{"formula": "Ir₄Rh₅Ta₄", "sg": "I4/m, no. 87", "xc": "DFT-r2SCAN", "spectral reflectance R(λ) at 450 nm [%]": 58, "spectral reflectance R(λ) at 550 nm [%]": 58, "spectral reflectance R(λ) at 633 nm [%]": 57, "spectral reflectance R(λ) at 650 nm [%]": 58}
{"formula": "AgSSc₂", "sg": "Cmcm, no. 63", "xc": "DFT-r2SCAN", "spectral reflectance R(λ) at 450 nm [%]": 35, "spectral reflectance R(λ) at 550 nm [%]": 42, "spectral reflectance R(λ) at 633 nm [%]": 60, "spectral reflectance R(λ) at 650 nm [%]": 62}
{"formula": "HfZr4O", "sg": "C2/c", "xc": "DFT-r2SCAN", "spectral reflectance R(λ) at 450 nm [%]": 56, "spectral reflectance R(λ) at 550 nm [%]": 56, "spectral reflectance R(λ) at 633 nm [%]": 56, "spectral reflectance R(λ) at 650 nm [%]": 56}
{"formula": "Ga₅Sc₄Si₂", "sg": "P2/m, no. 10", "xc": "DFT-r2SCAN", "spectral reflectance R(λ) at 450 nm [%]": 55, "spectral reflectance R(λ) at 550 nm [%]": 52, "spectral reflectance R(λ) at 633 nm [%]": 53, "spectral reflectance R(λ) at 650 nm [%]": 53}
{"formula": "Ga₂NV₄", "sg": "I4₁/amd, no. 141", "xc": "DFT-r2SCAN", "spectral reflectance R(λ) at 450 nm [%]": 48, "spectral reflectance R(λ) at 550 nm [%]": 55, "spectral reflectance R(λ) at 633 nm [%]": 57, "spectral reflectance R(λ) at 650 nm [%]": 57}
{"formula": "AlHfNb₂", "sg": "P2₁/m, no. 11", "xc": "DFT-r2SCAN", "spectral reflectance R(λ) at 450 nm [%]": 49, "spectral reflectance R(λ) at 550 nm [%]": 60, "spectral reflectance R(λ) at 633 nm [%]": 60, "spectral reflectance R(λ) at 650 nm [%]": 60}
{"formula": "Ir₂La₂NiScSn₃", "sg": "Amm2, no. 38", "xc": "DFT-r2SCAN", "spectral reflectance R(λ) at 450 nm [%]": 51, "spectral reflectance R(λ) at 550 nm [%]": 52, "spectral reflectance R(λ) at 633 nm [%]": 53, "spectral reflectance R(λ) at 650 nm [%]": 54}
{"formula": "InPd₁₂Y₄", "sg": "Im3̄m, no. 229", "xc": "DFT-r2SCAN", "spectral reflectance R(λ) at 450 nm [%]": 53, "spectral reflectance R(λ) at 550 nm [%]": 56, "spectral reflectance R(λ) at 633 nm [%]": 58, "spectral reflectance R(λ) at 650 nm [%]": 57}
{"formula": "Au₂Bi₂Pd", "sg": "C2/m, no. 12", "xc": "DFT-r2SCAN", "spectral reflectance R(λ) at 450 nm [%]": 61, "spectral reflectance R(λ) at 550 nm [%]": 66, "spectral reflectance R(λ) at 633 nm [%]": 68, "spectral reflectance R(λ) at 650 nm [%]": 69}
{"formula": "CrMo₄Nb₃", "sg": "P4/mmm, no. 123", "xc": "DFT-r2SCAN", "spectral reflectance R(λ) at 450 nm [%]": 58, "spectral reflectance R(λ) at 550 nm [%]": 62, "spectral reflectance R(λ) at 633 nm [%]": 64, "spectral reflectance R(λ) at 650 nm [%]": 65}
{"formula": "YIr4Ge6", "sg": "I-42m", "xc": "DFT-r2SCAN", "spectral reflectance R(λ) at 450 nm [%]": 46, "spectral reflectance R(λ) at 550 nm [%]": 44, "spectral reflectance R(λ) at 633 nm [%]": 42, "spectral reflectance R(λ) at 650 nm [%]": 41}
{"formula": "CaGa₂MgPt₂", "sg": "P3̄m1, no. 164", "xc": "DFT-r2SCAN", "spectral reflectance R(λ) at 450 nm [%]": 44, "spectral reflectance R(λ) at 550 nm [%]": 67, "spectral reflectance R(λ) at 633 nm [%]": 60, "spectral reflectance R(λ) at 650 nm [%]": 60}
{"formula": "TiW", "sg": "I4/mmm, no. 139", "xc": "DFT-r2SCAN", "spectral reflectance R(λ) at 450 nm [%]": 51, "spectral reflectance R(λ) at 550 nm [%]": 50, "spectral reflectance R(λ) at 633 nm [%]": 54, "spectral reflectance R(λ) at 650 nm [%]": 55}
{"formula": "P₄ThY₃", "sg": "Cmmm, no. 65", "xc": "DFT-r2SCAN", "spectral reflectance R(λ) at 450 nm [%]": 35, "spectral reflectance R(λ) at 550 nm [%]": 33, "spectral reflectance R(λ) at 633 nm [%]": 33, "spectral reflectance R(λ) at 650 nm [%]": 32}
{"formula": "Ga₄Ir₂RhSr", "sg": "R3̄m, no. 166", "xc": "DFT-r2SCAN", "spectral reflectance R(λ) at 450 nm [%]": 44, "spectral reflectance R(λ) at 550 nm [%]": 54, "spectral reflectance R(λ) at 633 nm [%]": 55, "spectral reflectance R(λ) at 650 nm [%]": 54}
{"formula": "Ge₂MnSc₂", "sg": "P4/mbm, no. 127", "xc": "DFT-r2SCAN", "spectral reflectance R(λ) at 450 nm [%]": 42, "spectral reflectance R(λ) at 550 nm [%]": 41, "spectral reflectance R(λ) at 633 nm [%]": 42, "spectral reflectance R(λ) at 650 nm [%]": 43}